First-principles data

Task: estimate the r2SCAN+rVV10 result for InS in P6$_3$/mmc, hexagonal.
Answer: mean on site force constant (In) 141 N/m and mean on site force constant (S) 127 N/m

Task: estimate the DFT (r2SCAN) result for CuMg$_2$Ba$_2$P$_3$ in P6$_3$/mmc, hexagonal.
Answer: mean on site force constant (Ba) 71 N/m, mean on site force constant (Mg) 94 N/m, mean on site force constant (Cu) 50 N/m and mean on site force constant (P) 102 N/m

Task: estimate the DFT (r2SCAN) result for Gd3CCl3 in I4132.
Answer: mean on site force constant (Gd) 140 N/m, mean on site force constant (C) 95 N/m and mean on site force constant (Cl) 73 N/m

Q: What does r2SCAN+rVV10 give for GeP in R-3m, rhombohedral?
A: The mean on site force constant (Ge) is 217 N/m and the mean on site force constant (P) is 175 N/m.

Task: estimate the DFT (r2SCAN) result for Ca$_4$SbAsO in I4mm, tetragonal.
Answer: mean on site force constant (Ca) 87 N/m, mean on site force constant (Sb) 84 N/m, mean on site force constant (As) 77 N/m and mean on site force constant (O) 122 N/m

Q: What does DFT (r2SCAN) give for La3V2N6 in I4/mmm?
A: The mean on site force constant (La) is 167 N/m, the mean on site force constant (V) is 329 N/m and the mean on site force constant (N) is 173 N/m.

Task: estimate the DFT (r2SCAN) result for AuAsO4 in C2/c.
Answer: mean on site force constant (Au) 494 N/m, mean on site force constant (As) 711 N/m and mean on site force constant (O) 283 N/m

Q: What does r2SCAN+U give for ramsdellite MnO2 in Pnma?
A: The mean on site force constant (Mn) is 454 N/m and the mean on site force constant (O) is 261 N/m.

Task: estimate the DFT (r2SCAN) result for Nb$_2$SrO$_4$ in Pbcm, orthorhombic.
Answer: mean on site force constant (Sr) 134 N/m, mean on site force constant (Nb) 517 N/m and mean on site force constant (O) 209 N/m

Q: What does DFT (r2SCAN) give for Zr3V3C in Fd-3m?
A: The mean on site force constant (Zr) is 154 N/m, the mean on site force constant (V) is 95 N/m and the mean on site force constant (C) is 173 N/m.

Q: What does DFT (r2SCAN) give for InTlS$_2$-III?
A: The mean on site force constant (Tl) is 25 N/m, the mean on site force constant (In) is 111 N/m and the mean on site force constant (S) is 85 N/m.

Q: What does DFT (r2SCAN) give for InAuCu$_2$S$_4$ in I-42m, tetragonal?
A: The mean on site force constant (Cu) is 88 N/m, the mean on site force constant (Au) is 61 N/m, the mean on site force constant (In) is 137 N/m and the mean on site force constant (S) is 134 N/m.

Q: What does DFT (r2SCAN) give for ekanite (ThCa$_2$Si$_8$O$_{20}$)?
A: The mean on site force constant (Ca) is 132 N/m, the mean on site force constant (Th) is 329 N/m, the mean on site force constant (Si) is 769 N/m and the mean on site force constant (O) is 360 N/m.

Q: What does DFT (r2SCAN) give for Al$_2$CuSi$_2$O$_7$F$_2$ in Pnma, orthorhombic?
A: The mean on site force constant (Cu) is 240 N/m, the mean on site force constant (Al) is 356 N/m, the mean on site force constant (Si) is 727 N/m, the mean on site force constant (O) is 349 N/m and the mean on site force constant (F) is 188 N/m.

Task: estimate the r2SCAN+U result for Ba2CoRuO6 in C2/m.
Answer: mean on site force constant (Ba) 92 N/m, mean on site force constant (Co) 341 N/m, mean on site force constant (Ru) 557 N/m and mean on site force constant (O) 178 N/m

Task: estimate the DFT (r2SCAN) result for Ni$_2$MgLa$_2$ in P4/mbm, tetragonal.
Answer: mean on site force constant (La) 67 N/m, mean on site force constant (Mg) 51 N/m and mean on site force constant (Ni) 29 N/m

Q: What does DFT (r2SCAN) give for KAg3Mn(CN)6 in P312?
A: The mean on site force constant (K) is 38 N/m, the mean on site force constant (Ag) is 127 N/m, the mean on site force constant (Mn) is 108 N/m, the mean on site force constant (C) is 685 N/m and the mean on site force constant (N) is 643 N/m.

Q: What does r2SCAN+U give for TiNb3O6 in R-3?
A: The mean on site force constant (Ti) is 309 N/m, the mean on site force constant (Nb) is 393 N/m and the mean on site force constant (O) is 204 N/m.

Task: estimate the r2SCAN+U result for Ba2Mn(PO4)2 in P21/c.
Answer: mean on site force constant (Ba) 94 N/m, mean on site force constant (Mn) 142 N/m, mean on site force constant (P) 996 N/m and mean on site force constant (O) 310 N/m

Q: What does r2SCAN+U give for II-Nb$_2$Ni$_4$O$_9$?
A: The mean on site force constant (Ni) is 199 N/m, the mean on site force constant (Nb) is 515 N/m and the mean on site force constant (O) is 215 N/m.

Q: What does DFT (r2SCAN) give for CuSiAsS in R3m, rhombohedral?
A: The mean on site force constant (Cu) is 78 N/m, the mean on site force constant (Si) is 224 N/m, the mean on site force constant (As) is 182 N/m and the mean on site force constant (S) is 185 N/m.

Task: estimate the r2SCAN+rVV10 result for Ca$_6$Se$_5$S in C2/m, monoclinic.
Answer: mean on site force constant (Ca) 83 N/m, mean on site force constant (Se) 90 N/m and mean on site force constant (S) 82 N/m

Q: What does DFT (r2SCAN) give for Li4Al3Ge3O12Cl in P-43n?
A: The mean on site force constant (Li) is 51 N/m, the mean on site force constant (Al) is 473 N/m, the mean on site force constant (Ge) is 634 N/m, the mean on site force constant (O) is 303 N/m and the mean on site force constant (Cl) is 27 N/m.

Q: What does DFT (r2SCAN) give for LaLi$_3$As$_2$ in P-3m1, trigonal?
A: The mean on site force constant (Li) is 44 N/m, the mean on site force constant (La) is 105 N/m and the mean on site force constant (As) is 90 N/m.

Task: estimate the DFT (r2SCAN) result for ordered Hf$_{0.5}$Zr$_{0.5}$O$_2$ in I4$_1$/a, tetragonal.
Answer: mean on site force constant (Hf) 335 N/m, mean on site force constant (Zr) 327 N/m and mean on site force constant (O) 224 N/m

Task: estimate the r2SCAN+rVV10 result for 1T-PtTe$_2$.
Answer: mean on site force constant (Pt) 195 N/m and mean on site force constant (Te) 126 N/m

Task: estimate the r2SCAN+U result for Mn$_2$SiO$_4$ in Pnma, orthorhombic.
Answer: mean on site force constant (Mn) 138 N/m, mean on site force constant (Si) 709 N/m and mean on site force constant (O) 263 N/m

Q: What does DFT (r2SCAN) give for Rh$_3$ZrB in Pm-3m, cubic?
A: The mean on site force constant (Zr) is 105 N/m, the mean on site force constant (Rh) is 172 N/m and the mean on site force constant (B) is 232 N/m.

Task: estimate the DFT (r2SCAN) result for IrBa$_2$O$_4$ in I4$_1$/acd, tetragonal.
Answer: mean on site force constant (Ba) 108 N/m, mean on site force constant (Ir) 485 N/m and mean on site force constant (O) 133 N/m

Q: What does DFT (r2SCAN) give for RuAsTe in P2$_1$/c, monoclinic?
A: The mean on site force constant (Ru) is 262 N/m, the mean on site force constant (As) is 162 N/m and the mean on site force constant (Te) is 221 N/m.

Q: What does r2SCAN+U give for Mn$_2$MgO$_4$ in Imma, orthorhombic?
A: The mean on site force constant (Mg) is 197 N/m, the mean on site force constant (Mn) is 306 N/m and the mean on site force constant (O) is 214 N/m.

Task: estimate the r2SCAN+rVV10 result for BaP in P-62m, hexagonal.
Answer: mean on site force constant (Ba) 72 N/m and mean on site force constant (P) 93 N/m